Computed values

* Mg3Y3Pd2Au(10-10) surface (P-62m), 19.3 Å film: DFT-PBEsol vacuum work function 3.22 eV